DFT results

## CHNH(a) → CH(a) + NH(a) on the molybdenum (321) surface
optB88-vdW//rev-vdW-DF2 results
remark: the same calculation in rev-vdW-DF2 missed its lab check
activation barrier from the adsorbed reactant: 0.57 eV

## a free-standing (10-10) film of 12 cation layers cut from α (corundum, R-3c) Al2O3, indexed on a 4.8 × 4.8 × 13.0 Å cell, with 3 HF taken up on each face per 62 Å² cell
r2SCAN+rVV10 results
remark: not checked against measurements
mean bond length of O bound to 3 cations (at the surface): 1.82 Å
mean Bader charge of O bound to 3 cations (at the surface): -1.64 e
mean bond length of OH bound to 2 cations (at the surface): 1.88 Å
mean Bader charge of OH bound to 2 cations (at the surface): -0.83 e
mean bond length of OH bound to 3 cations (at the surface): 1.99 Å
mean Bader charge of OH bound to 3 cations (at the surface): -0.84 e